DFT results

Q: What does r2SCAN with HSE06's shift give for a-SiO2–B2O3–K2O (66.7 mol% SiO2, 30 mol% B2O3, 3.3 mol% K2O) (remark: a learned potential made the glass)?
A: The calculated Tauc gap is 7.84 eV and the refractive index at 633 nm is 1.474.

Q: What does r2SCAN+rVV10 give for amorphous Pb46Bi20Al9Te25 oxide (remark: a learned potential made the glass)?
A: The density is 7.360 g/cm³, the Young's modulus is 34.3 GPa, the mean coordination of the cations is 4.40, the mean bond length is 2.229 Å and the formation energy is -1.41 eV/atom.

Q: What does r2SCAN give for a-La2O3–HfO2–Ta2O5 (29 mol% La2O3, 55.1 mol% HfO2, 15.9 mol% Ta2O5) (remark: a learned potential made the glass)?
A: The static dielectric constant is 23.0.

Task: estimate the r2SCAN with HSE06's shift result for a-Si5Sb11Se84 (at.%) (remark: a learned potential made the glass; this method failed a lab check: Tauc gap, between like materials).
Answer: calculated Tauc gap 1.51 eV

Task: estimate the r2SCAN result for a-SiO2–K2O–B2O3 (67.5 mol% SiO2, 19.9 mol% K2O, 12.6 mol% B2O3) (remark: a learned potential made the glass).
Answer: static dielectric constant 5.44

Q: What does HSE06 give for amorphous Si49.5Al40.5Ta10 oxide (remark: a learned potential made the glass)?
A: The calculated gap with tail states is 5.56 eV.

Q: What does r2SCAN with HSE06's shift give for amorphous Ge44Sb26S30 (remark: a learned potential made the glass)?
A: The refractive index at 1550 nm is 4.274.

Q: What does r2SCAN+D3 give for a-Ge13Si7S80 (at.%) (remark: a learned potential made the glass)?
A: The formation energy is -0.228 eV/atom.

Task: estimate the r2SCAN result for amorphous Ni56Mo21Si23 alloy (at.%) (remark: a learned potential made the glass).
Answer: density 8.272 g/cm³, mean coordination 12.2, mean bond length 2.561 Å and formation energy -0.224 eV/atom

Q: What does r2SCAN with HSE06's shift give for a-SiO2–K2O–Al2O3–B2O3 (66.7 mol% SiO2, 20 mol% K2O, 6.7 mol% Al2O3, 6.7 mol% B2O3) (remark: a learned potential made the glass)?
A: The calculated Tauc gap is 6.39 eV and the refractive index at 633 nm is 1.479.

Task: estimate the r2SCAN result for amorphous Ni50W35B15 (remark: a learned potential made the glass).
Answer: density 13.42 g/cm³, mean coordination 11.9, mean bond length 2.541 Å and formation energy 0.0749 eV/atom

Task: estimate the r2SCAN result for a-SiO2–Al2O3–CaO (61 mol% SiO2, 22 mol% Al2O3, 17.1 mol% CaO) (remark: a learned potential made the glass).
Answer: static dielectric constant 6.55

Q: What does r2SCAN give for a-SiO2–Al2O3 (75.8 mol% SiO2, 24.2 mol% Al2O3) (remark: a learned potential made the glass)?
A: The static dielectric constant is 5.02.

Q: What does r2SCAN with HSE06's shift give for amorphous Sb52Si9S39 (remark: a learned potential made the glass)?
A: The refractive index at 1550 nm is 4.022.

Task: estimate the r2SCAN result for a-ZnO–SiO2–WO3 (58 mol% ZnO, 30 mol% SiO2, 12 mol% WO3) (remark: a learned potential made the glass).
Answer: static dielectric constant 9.21

Q: What does r2SCAN with HSE06's shift give for a-Si13Sb56Te31 (at.%) (remark: a learned potential made the glass)?
A: The refractive index at 1550 nm is 5.151.